DFT results

[r²SCAN] normal spinel Al2MgO4, rhenium at the aluminum position (Re_Al): Bader charge of the Re atom (defect charge +4) = 3.12 e, Bader charge of the Re atom (defect charge +3) = 2.88 e, Bader charge of the Re atom (defect charge +2) = 2.57 e, Bader charge of the Re atom (defect charge +1) = 2.20 e, Bader charge of the Re atom (defect charge 0) = 1.68 e, Bader charge of the Re atom (defect charge -1) = 1.12 e